Simulation summary

With LDA, we obtain for anatase TiO2 (I41/amd) (+0.8% biaxial strain in the (001) plane) a calculated bandgap of 1.92 eV. Measurements on unstrained TiO2 (anatase, I41/amd) find a band gap of 3.23 eV.